Simulation summary

corundum (alumina), H-H pair (Hᵢ–Hᵢ), charge 0, Ci symmetry, local vibrational mode: the highest of 5, mainly a stretch of H-H / r²SCAN / harmonic wavenumber 4741 cm-1 / harmonic wavenumber (D in place of H at both of the defect's H) 3354 cm-1
gas-phase dissociation HfMe(NMe2)2 → HfMe(NMe2) + NMe2 / r2SCAN-D4//ωB97X-D3(BJ) (remark: not checked against measurements; the spin-orbit correction may lower a closed shell slightly too much) / bond dissociation energy at 0 K 3.93 eV
amorphous Ga2O3, Ga atom (bonded to 5 O; 3.47 Å from the defect) at an O vacancy holding one H (charge +1; as H on metal; the missing O was bonded to 3 Ga; nearest metals Ga at 1.7 Å, Ga at 2.5 Å, Ga at 2.6 Å, Ga at 3.6 Å and Ga at 3.6 Å) / r²SCAN (remark: not checked against measurements; a learned potential made the glass; includes a lasting rearrangement of the glass; without the cell's charged background, about 0.2 eV higher per unit of positive charge; with the core hole its sign may differ) / initial-state Ga 1s binding-energy shift (relative to its element's mean in the defect-free film) -0.01 eV / initial-state Ga 1s binding-energy shift (relative to the same atom without the defect) -0.09 eV
orthorhombic titanium boride (Ti₃B₄) (Immm), crystal structure from r²SCAN, cell edges a, b, c in order of increasing length / r2SCAN + Boltzmann transport with a constant relaxation time (remark: this method missed its lab check on Hall coefficients for a constant mean free path; so anisotropic that a polycrystal's value can lie far from the mean) / ordinary weak-field Hall coefficient at 295 K (negative if electron-like) (field along a) 0.844 ×10⁻¹⁰ m³/C / ordinary weak-field Hall coefficient at 295 K (negative if electron-like) (field along b) 0.484 ×10⁻¹⁰ m³/C / ordinary weak-field Hall coefficient at 295 K (negative if electron-like) (field along c) 0.022 ×10⁻¹⁰ m³/C / ordinary weak-field Hall coefficient at 295 K (negative if electron-like) (averaged over directions) 0.450 ×10⁻¹⁰ m³/C
Si dangling bond back-bonded to one Ge, one O and one Si near the interface of HfO₂/SiO₂ on Si₀.₇₅Ge₀.₂₅(001) pseudomorphically strained to Si, 0.6 Å into the Si0.75Ge0.25 from interface 1, the upper (001) face of Si0.75Ge0.25 against SiO2, total charge 0, reaction: Si-H + NH3 → Si-NH2 + H2 / r2SCAN+rVV10 (remark: one path at one site in one model; an end point may not be fully relaxed; not checked against measurements) / energy of the initial state relative to the neutral passivated site alone and NH3 in the gas -2.13 eV / energy of the transition state relative to the neutral passivated site alone and NH3 in the gas 1.52 eV
dehydrated a-SiO₂ surface carrying free OH groups (1.4 per nm²) alongside strained, exposed Si atoms, O atom (bonded to H and C; donating an H bond to O) of intact adsorbed CF3COOH, surface concentration Γ = 0.69 nm⁻² / HSE06 ΔSCF on r2SCAN+rVV10 geometries (remark: its lab check passed, but had no case like this; one small patch, and a learned potential made the glass; the surface is metastable, as it has a lower form; at best metastable, as a reacted form is lower; less sure, as electrons probably drifted into a level that the hole pulls down) / core-level O 1s binding energy (from the vacuum level of the adsorbate-free surface, calibrated to one measured line) 541.17 eV / core-level O 1s binding-energy shift (relative to the substrate's own line) 3.01 eV
amorphous multicomponent oxide with In, Ga and Zn cations in a mole ratio of 1:2:1, In atom (neighbours O at 2.11, 2.15, 2.19, 2.23, 2.25 and 2.49 Å; nearest metal Ga at 3.20 Å; 4.5 Å from the defect) at an O vacancy holding one H (charge 0; as H on metal; the missing O was bonded to 1 In, 1 Ga and 1 Zn; nearest metals Ga at 1.8 Å, In at 2.1 Å, Zn at 2.5 Å, Ga at 2.9 Å and Zn at 3.1 Å) / r²SCAN (remark: not checked against measurements; a learned potential made the glass; it may ionize in a larger cell; this method's Ga and In couplings were 30 to 70% too small in two measured radicals; the isotropic part lacks core polarization; this form is never the stable one in HSE06) / isotropic ¹¹⁵In hyperfine coupling 244 MHz / principal ¹¹⁵In hyperfine value (smallest in size) 241 MHz / principal ¹¹⁵In hyperfine value (middle in size) 241 MHz / principal ¹¹⁵In hyperfine value (largest in size) 252 MHz
monoclinic hafnium oxide, H-N pair (Hᵢ–N_{O}), charge state +2, at the O site coordinated by 3 Hf at 2.04–2.14 Å / r²SCAN (remark: such values missed their lab check, which had only other elements; the frozen core may make Hf's shifts 10 to 20% too large) / initial-state Hf 4f binding-energy shift from the perfect crystal (mean over 2 atoms 2.4 Å from the defect's centre) 0.41 eV / initial-state Hf 4f binding-energy shift from the perfect crystal (one atom 2.7 Å from the defect's centre) 0.59 eV / initial-state Hf 4f binding-energy shift from the perfect crystal (one atom 3.2 Å from the defect's centre) 0.48 eV / initial-state Hf 4f binding-energy shift from the perfect crystal (one atom 3.3 Å from the defect's centre) 0.32 eV / initial-state Hf 4f binding-energy shift from the perfect crystal (one atom 3.6 Å from the defect's centre) 0.56 eV
AlN(101̄0) slab with a single H adsorbed on every top-layer N and a single NH₂ on every top-layer Al, band of the symmetric N-H stretch of weakly hydrogen-bonded NH2 bonded to Al (4 modes per cell) at the reacting site before the step N-H* + Hf(NMe2)4 → N-Hf(NMe2)3* + HNMe2, simulation cell of 0.9 nm² / GGA-PBEsol / harmonic wavenumber (intensity-weighted mean) 3308 cm-1
the aqueous equilibrium [TiOCl2(H2O)3] ⇌ [TiOCl2(OH)(H2O)2]⁻ + H⁺ / LC-ωPBE-D3(BJ)/SMD//B3LYP-D4 with no outer waters and a literature proton hydration energy (remark: the same calculation in ωB97M-V/SMD missed its lab check; the method's mean absolute error on like measurements is 4.1 log units; a structure keeps a stray imaginary mode) / pKa at 25 °C 3.8
alpha-quartz germanium dioxide (P3₁21), W interstitial defect (Wᵢ) / HSE06 (remark: a lower state may be missing; a charge may not be stable; this method missed its lab check on levels) / zero phonon line (electron capture at charge +3) 3.31 eV / relaxation energy (electron capture at charge +3) 1.54 eV / emission peak if radiative (electron capture at charge +3) 1.78 eV / emission width at 300 K (electron capture at charge +3) 0.73 eV
C₂H₆ adsorbed on the hydroxylated bixbyite Y₂O₃ (111) surface (3.1 bridging OH nm⁻²), not dissociated, surface concentration 0.52E14 cm-2 / RPBE-D3//r2SCAN+rVV10 (remark: not checked against measurements) / adsorption energy (negative if bound) -0.39 eV
amorphous multicomponent oxide with In, Ga and Zn cations in a mole ratio of 3:1:1, O atom (bonded to 2 In, 1 Ga and 1 Zn; 2.77 Å from the defect) at interstitial H (charge -1; as a hydroxyl; nearest metals In at 2.7 Å, In at 2.8 Å, In at 2.9 Å, Ga at 2.9 Å and Zn at 3.1 Å) / r²SCAN (remark: not checked against measurements; a learned potential made the glass; it may ionize in a larger cell; metals trap two of the electrons, and in HSE06 such forms are almost never as stable as charge +1; includes a lasting rearrangement of the glass; without the cell's charged background, about 0.2 eV higher per unit of positive charge; with the core hole its sign may differ) / initial-state O 1s binding-energy shift (relative to its element's mean in the defect-free film) 0.16 eV / initial-state O 1s binding-energy shift (relative to the same atom without the defect) 0.25 eV
C occupying a lattice O site in a metal/oxide/metal stack of monoclinic HfO₂(010) with W(110) contacts and a surplus of 5.6 O atoms per nm², 1.5 angstrom from the electrode's outer atomic plane at interface no. 1, bonding partners 2 Hf and 2 W, 9.4×10¹³ per square centimetre / r²SCAN (remark: one site in one model) / number of Bader electrons that the electrode gains from the defect -0.42 / length of the C atom's shortest bond, to W 2.03 Å / Bader charge of the C atom -1.64 e
hexagonal tungsten carbide (P6̄m2), free-standing [21̄1̄0] NW (diameter 1.09 nm), 26 atoms per unit cell, composition W₁₃C₁₃, T = 300 K, transport along the wire axis / RPBE on rescaled r2SCAN geometries (remark: not checked against measurements; functionals differ widely on its moments; its moments gain little, and may vanish with more k-points; another spin state competes) / ballistic conductance (Fermi level shifted by -0.2 eV) 5.63 G₀ / ballistic conductance (Fermi level shifted by -0.1 eV) 6.77 G₀ / ballistic conductance (Fermi level shifted by +0.1 eV) 8.06 G₀ / ballistic conductance (Fermi level shifted by +0.2 eV) 8.75 G₀
missing O atom near the interface of amorphous ZrO₂ with amorphous Al₂O₃, with the Fermi level at the a-ZrO₂ VBM and O₂ molecules as reference state, 0.9 Å into a-Al₂O₃ from interface 1, bonds to 2 aluminum and 1 zirconium / HSE06 (remark: one site in one model; includes a wider rearrangement of the stack; not converged with the cell's size; a lower structure may be missing; not checked against measurements) / formation energy (charge +2) -2.02 eV
3C-silicon carbide (F4̄3m), Hf on the C site (Hf_{C}), q = +2, Hf displaced from the lattice site on relaxation, similar to a vacancy–interstitial complex, without phonon–carrier scattering / HSE06 (partly with r2SCAN force constants) + T-matrix and Boltzmann transport (remark: the same calculation in r2SCAN missed its lab check on dopants that give free carriers; the defect's scattering is probably a little low; may not be converged in the phonon mesh; from a small supercell, whose images affect the defect strongly) / threshold defect concentration (lowering the lattice thermal conductivity at 300 K by 10%) 8e+17 cm⁻³ / threshold defect concentration (lowering the lattice thermal conductivity at 300 K by 50%) 1.6e+19 cm⁻³
reaction SiCH₃* + H* → CH₄* + Si* on Si-terminated tetragonal WSi₂(112) / rev-vdW-DF2 / C-Si distance in the transition state (breaking bond) 2.33 Å / C-H distance in the transition state (forming bond) 1.42 Å / magnitude of the transition state's imaginary frequency (rigid slab) 1387 cm-1 / net Bader charge on the adsorbate in the transition state -0.07 e / zero-point correction to the forward barrier -0.10 eV
gas-phase reaction Pt(CH3)2(CO)2 → Pt(CO)2 + C2H6 / r2SCAN+rVV10//PBE0-D3(BJ) (remark: not checked against measurements) / reaction enthalpy at 298 K 6.1 kJ/mol
Ru (0001), bare, bis(ethylcyclopentadienyl)ruthenium adsorbed on a full inhibitor layer of iodoethane (bound by EtI → C2H4* + I* + ½ H2; 2.5 per nm²), surface cell area 1.57 nm², p = 10 Pa / transition-state theory on r2SCAN+rVV10 (remark: not checked against measurements; with estimated vibrations) / log10 of the equilibrium fractional coverage by the intact molecule, ignoring reactions (250 °C) -5.7
gas-phase ion-pair formation e⁻ + HfCp(OMe) → Hf(OMe)⁺ + Cp⁻ + e⁻ / B2GP-PLYP-D3(BJ)//ωB97X-D3(BJ) (remark: not checked against measurements) / thermochemical threshold energy at 0 K 8.59 eV
Ta(HBr)(NH₂)Br₂/ε-TaN(101̄1) (N-terminated surface) / rev-vdW-DF2 (remark: some starts fell apart, so it may be short-lived) / shortest bond from adsorbate Ta to surface N 2.17 Å / shortest bond from adsorbate Ta to surface Ta 2.81 Å / shortest bond from adsorbate Br to surface Ta 2.68 Å / shortest bond from adsorbate N to surface Ta 2.20 Å / longest Ta-Br bond length within the adsorbate 2.74 Å / Br-H bond length within the adsorbate 1.47 Å
the reaction CH3C(CH)CH* → CH3CCH* + CH* on Mo(321) / harmonic transition-state theory on r2SCAN+rVV10//rev-vdW-DF2 (remark: the same calculation in rev-vdW-DF2 missed its lab check on barriers) / log10 of the forward rate constant in s⁻¹ (200 °C) 5.6 / log10 of the forward rate constant in s⁻¹ (300 °C) 6.9 / log10 of the forward rate constant in s⁻¹ (400 °C) 7.8 / log10 of the backward rate constant in s⁻¹ (300 °C, per site at unit coverages) 0.8
clean (101̄0) surface of GaN, O atom (in C2H3O2; bonded to C, and to Ga of the surface; one of 2 alike) of reacted acetic acid (split into C2H3O2 (on Ga) and H (on N)), surface concentration Γ = 1.01 nm⁻² / PBEsol ΔSCF on r2SCAN+rVV10 geometries (remark: its lab check passed, but had no case like this; other products may be lower) / core-level O 1s binding energy (from the vacuum level of the adsorbate-free surface, calibrated to one measured line) 537.57 eV
sinoite (disilicon dinitride oxide), N monovacancy (V_{N}), charge -1, atom: Si with 1 O at 1.68 Å, 2 N at 1.84 to 1.93 Å and 2 Si at 2.45 to 2.46 Å, 1.2 Å from the defect / PBEsol ΔSCF on r2SCAN geometries (remark: such values missed their lab check; the frozen core may make Si's shifts 10 to 20% too large) / core-level Si 2p binding-energy shift (relative to the perfect crystal) -1.40 eV
a regular Hf-O bond near the interface of amorphous HfO2 on amorphous InGaZnO4, 1.5 Å into the amorphous HfO2 from interface 2, total charge 0, reaction: Hf-O + H2 → Hf-H + H-O / RPBE (remark: one path at one site in one model; more than one step, with one saddle converged; not checked against measurements) / forward barrier 0.87 eV / reverse barrier 0.51 eV
PhSH adsorbed on Si(100)-(2×1), with one H on each dimer atom, not dissociated, surface concentration 0.85E14 cm-2 / HSE06-D3//r2SCAN+rVV10 (remark: not checked against measurements) / adsorption energy (negative if bound) -0.54 eV
zincblende gallium arsenide, Sb on the Ga site (Sb_{Ga}) / DD-RSH-CAM / distance from the Sb atom to its nearest neighbour, As (charge +2) 2.58 Å / displacement of the Sb atom from the lattice site (charge +2) 0.05 Å / distance from the Sb atom to its nearest neighbour, As (charge +1) 2.62 Å / displacement of the Sb atom from the lattice site (charge +1) 0.10 Å / distance from the Sb atom to its nearest neighbour, As (charge 0) 2.63 Å / displacement of the Sb atom from the lattice site (charge 0) 0.76 Å
Ce-doped polar orthorhombic ZrO₂ (Pca2₁) with Ce on 6.25% of cation sites, film constrained in plane to the (111) net of the polar phase, biaxially strained by +2%, own lowest-energy orientation, alloy modeled by one Zr₃₀Ce₂O₆₄ SQS / r2SCAN+rVV10 (remark: not checked against measurements) / shortest edge of the pseudocubic cell 5.132 Å / middle edge of the pseudocubic cell 5.144 Å / longest edge of the pseudocubic cell 5.335 Å
the reaction Cu(CH3CH(CH2)CH3)* + H* → Cu* + CH3CH(CH3)CH3* on Al-terminated θ-CuAl2(001) / harmonic transition-state theory on RPBE//rev-vdW-DF2 (remark: the surface itself rearranges) / log10 of the backward rate constant in s⁻¹ (300 °C, per site at unit coverages) 2.8
BaAg5 (P6/mmm), averaged over orientations, single crystal with fully diffuse surfaces / r2SCAN + spin-orbit coupling + a Boltzmann size-effect model (remark: not checked against measurements; its bulk resistivity comes from a calculation that missed its lab check) / square-wire resistivity at 295 K (5 nm wide) 69.7 μΩ cm / square-wire resistivity at 295 K (10 nm wide) 49.8 μΩ cm / square-wire resistivity at 295 K (20 nm wide) 39.8 μΩ cm / square-wire resistivity at 295 K (50 nm wide) 34.1 μΩ cm
model native oxide of Mo: a-MoO₃, 4.1 OH nm⁻², tricarbonyl(trimethylenemethane)ruthenium adsorbed on a full inhibitor layer of acetic acid (bound by AcOH + OH* → C2H3O2* + H2O; 4.1 per nm²), supercell area of 1.46 nm² / HSE06-D3(BJ)//r2SCAN+rVV10 (remark: not checked against measurements; a structure isn't fully relaxed; one patch of a glass that a learned potential made; the reference layer relaxed to a lower form) / molecular adsorption energy (negative if bound) -0.59 eV